Computed values

- orthorhombic Cu₇Ag (Cmmm), (0 1 0)-oriented surface, outermost layer a half-occupied layer of CuAg, subsurface 2 Cu: r²SCAN tensile surface stress averaged over directions 2.0 N/m
- BaZn3V2O8(OH)2 (R-3m), V on Zn's site, in the growth that favours it most: r2SCAN with HSE06 band edges (remark: By its imaginary polar vibration the perfect crystal would distort at 0 K, and these numbers are for the undistorted form) formation energy with Fermi level in mid gap 0.16 eV
- 2H-NbS₂ (P6₃/mmc), (0001)-oriented surface, outermost layer S, subsurface Nb: r2SCAN+rVV10 surface energy 0.2 J/m²
- B1 BaTe, K substituting for Ba, Δμ at the growth limit of lowest defect ΔH_f: r2SCAN+rVV10 with HSE06 band edges (remark: further charges may be stable) formation energy with Fermi level in mid gap 0.00 eV
- tetragonal Rb₂Cu₂TiS₄ (P4₂/mcm), Er substituting for Cu: r2SCAN with HSE06 band edges (remark: further charges may be stable) zero phonon line (hole capture at charge 0) 1.44 eV, relaxation energy (hole capture at charge 0) 0.24 eV, mean phonon energy (hole capture at charge 0) 34 meV, lower bound on the Huang Rhys factor (hole capture at charge 0) 7.2, classical barrier to nonradiative capture (hole capture at charge 0) 1.46 eV, emission peak if radiative (hole capture at charge 0) 1.19 eV
- monoclinic Ag₃FeV₂O₈ (C2/c), (1 0 0)-oriented surface, outermost layer AgO (out of AgVO₂), subsurface VO (out of AgVO₂) and O: r2SCAN+U outer atoms move out from slab middle (O) -0.09 Å, outer atoms move out from slab middle (Ag) -0.45 Å
- hcp Ho (P6₃/mmc), (101̄0)-oriented surface, outermost layer Ho, subsurface Ho: r²SCAN surface energy 1.1 J/m²
- HfS2 (R-3m), N on S's site, site 6c at 0 0 0.21: r2SCAN+rVV10 with HSE06 band edges (remark: further charges may be stable) transition level above valence band (0/-1) 0.09 eV, transition level below conduction band (0/-1) 1.72 eV
- tetragonal SrRu₂Zn₂B (P4/mmm), (1 0 0)-oriented surface, outermost layer SrRuB, subsurface RuZn₂: r²SCAN work function 3.1 eV
- CsNO2 (P3121), Cl on O's site: r2SCAN with HSE06 band edges (remark: further charges may be stable) unpaired electrons (charge +1) 0.00, unpaired electrons (charge 0) 1
- Sr2Pt2Ge (Fdd2), (100) surface, ending in half a plane of Ge over Sr: r²SCAN surface energy 0.9 J/m²
- monoclinic Sb₂S₃ (P2₁/m), (0 1 1)-oriented surface, outermost layer 2 Sb, subsurface S, from the bulk band edges: HSE06 electron affinity 3.6 eV
- In4Sb3As (P-43m), In migration by the interstitial mechanism, path: the easiest: r2SCAN+rVV10 on a learned potential's paths migration barrier 0.82 eV
- Sr3RuO6 (R-3), (10-11) surface, ending in O over Sr: r²SCAN work function 4.0 eV
- monoclinic YbYCl₆ (C2): r2SCAN+rVV10 exfoliation energy 9.8 meV/Å², exfoliation energy 49 meV/atom, layer ionisation energy 8.44 eV, layer electron affinity 7.66 eV
- C6H3Cl2OTl (P21/c), H vacancy, site 4e at 0.14 0.68 0.57, in equilibrium with the phases into which the crystal would decompose: r2SCAN+rVV10 with HSE06 band edges formation energy with Fermi level in mid gap 1.67 eV